Simulation summary

RPBE gives tetragonal hafnium(II) hydride (+1.6% biaxial strain in the (001) plane) a calculated band-gap energy of 0.0 eV.
As measured, GaP (F-43m) has a band gap of 2.27 eV (zincblende, 300 K, indirect). r²SCAN+D3(BJ) gives gallium monophosphide a calculated band-gap energy of 1.9 eV.